DFT results

## hexagonal Mo2 Se2 Te4 W1 [P-6m2], vanadium substitutional on W, sublattice concentration 1/4
optPBE-vdW results
substitution energy: -0.59 eV

## (100)-oriented orthorhombic Pd-Au-Cu compound Pd3Au3Cu2 surface [Immm], d_slab = 5.9 Å
vdW-DF3-opt2 results
density of states within about 0.2 eV of the Fermi level: 0.636 states/eV per atom

## Al5N3O3 [Pmm2], P substituting for O (2-fold site), 1 in 12
AM05 results
net spin moment of the cell: 1 μB
largest spin moment on one atom: 0.324 μB

## rhombohedral Al4 As3 Ga1 P2 [R3m], neutral P_As defect (site 2 of 3), simulation box of 70 atoms
PBEsol results
calculated widest gap near the Fermi level: 1.151 eV
calculated gap between filled and empty levels: 1.151 eV

## (010)-oriented orthorhombic C2 Ge5 Si3 surface [Imm2], d_slab = 5.4 Å
PBEsol results
surface energy: 0.94 J/m2

## rhombohedral ScCuO2, Fe_Cu defect, sublattice concentration 1/7
r²SCAN+rVV10 results
remark: doubtful: the run may have ended in a false, metastable or unconverged electronic or spin state
substitution energy: 0.77 eV

## monoclinic tantalum tungsten molybdenum sulfide Ta2W2MoS10 [Cm], atomically thin sheet, 1-layer slab
r²SCAN+SOC results
electron affinity: 5.71 eV

## rhombohedral vanadium molybdenum silicide V3Mo3Si2 [R32], Sb_Si defect, sublattice concentration 1/8
HSE06 results
substitution energy: 1.54 eV

## Ga2SbBi [P-4m2], neutral Ga-on-Sb antisite, 32-atom cell, from the pure elements
PBEsol results
remark: doubtful
formation energy: 0.55 eV

## trigonal Sb2 Se1 [P-3m1], neutral Sb_Se defect (6-fold site), simulation box of 36 atoms
r²SCAN+rVV10 results
calculated gap between filled and empty levels: 0.000 eV

## orthorhombic Pb1 Se2 Sn3 Te2 [Fmm2]
r²SCAN results
energy of mixing from Pb2SeTe and Sn2SeTe in the Pmm2 structure: 4.147 meV/atom

## trigonal Pb5 S3 Se3 Sn1 [P3m1]
TM results
remark: doubtful: it includes the strain energy of another functional's geometry
formation energy: -0.55 eV/atom

## CoPd3Ni4 [I4/mmm], (100) surface, 5.5 Å film
EAM (force field) results
surface energy: 1.69 J/m2

## ZrRhAs [F-43m], (110) surface, 4.3 Å film
r²SCAN results
mean distance to the nearest neighbour: 2.482 Å
distance between the film's outermost nuclei: 2.209 Å
shortest distance between two atoms: 2.435 Å

## L12 TaRh3 [Pm-3m], Bi substituting for Ta, 1 in 8
r²SCAN+rVV10 results
substitution energy: 2.56 eV

## (110)-oriented double perovskite CaHe2ZrF6 surface, d_slab = 9.0 Å
r²SCAN+D3(BJ)-ATM results
ionization energy: 8.73 eV